Computed values

When C8H26Al2N4 [P-1, No. 2] ((001) in-plane biaxial strain of +2%) is calculated with r2SCANh, the calculated band gap Eg is 4.9 eV.
We ran DFT-HSE06 on MnNi2InN [P4/mmm, No. 123] and found that its calculated band gap Eg is 0.0 eV.
When C2H7N3Se2 [P-1, No. 2] is calculated with DD-r2SCANH, the calculated band gap Eg is 2.7 eV.
We ran SCAN on GaAl7As8 [Pmm2, No. 25] and found that its calculated band gap Eg is 1.7 eV.
We ran DFT-HSE06 on Co2Rh4Ni5 [P-1, No. 2] and found that its calculated band gap Eg is 0.0 eV.
When Ag2CdSnTeS2Se [Cm, No. 8] (+2.4% [010] uniaxial strain) is calculated with WC, the calculated band gap Eg is 0.0 eV.
When Ca3Mg2Cu2As4 [P-3m1] is calculated with HSE03, the calculated band gap Eg is 0.8 eV.
When NaAgCdSeS [P3m1] (+3% uniaxial strain along [1-100]) is calculated with DFT-HSE06, the calculated band gap Eg is 0.6 eV.
When MgCd2Hg2Te5 [Imm2] (+4.5% biaxial strain in the (001) plane) is calculated with SCAN+rVV10, the calculated band gap Eg is 0.2 eV.
When cesium lead bromide [P4/mbm, No. 127] (uniaxial [100] strain of -3%, laterally clamped) is calculated with r2SCANh, the calculated band gap Eg is 2.6 eV.
When Mg2HfZrN4 [P2/m, No. 10] ((001) in-plane biaxial strain of -1%) is calculated with r2SCANh, the calculated band gap Eg is 2.1 eV.
We ran DFT-HSE06 on Pb7Se6Te [R3m, No. 160] and found that its calculated band gap Eg is 1.1 eV.
We ran DFT-HSE06 on Sr3SnGe5P6 [Cm, No. 8] (lattice fixed to that of Ca3SnGe5P6) (remark: doubtful: so small a gap may close between the k-points) and found that its calculated band gap Eg is 0.0 eV.
We ran DFT-HSE06 on niobium monoselenide [P63/mmc, No. 194] (lattice fixed to that of NbS) and found that its calculated band gap Eg is 0.0 eV.
When Sc2InS [R-3m, No. 166] (uniaxial [1-100] strain of +3%, laterally clamped) is calculated with WC, the calculated band gap Eg is 0.0 eV.
We ran HISS on Ni4AgPdSn8 [C2/m, No. 12] ((001) biaxial strain, ε∥ = -3%, ε⊥ = 0) and found that its calculated band gap Eg is 0.0 eV.